At the r2SCAN+rVV10 level, a surface Rh atom (bonded to 9 Rh, and to S of the adsorbate; 0.1 Å above the adsorbate-free surface's top heavy atom) beside intact adsorbed thiophene on bare Rh(111) surface (θ = 1.01 nm⁻²) (remark: at best metastable, as a reacted form is lower) shows a smallest bond length d(Rh–Rh) of 2.67 Å, a max. Rh-Rh bond distance of 2.74 Å and a r(Rh_surf–S_ads) of 2.26 Å.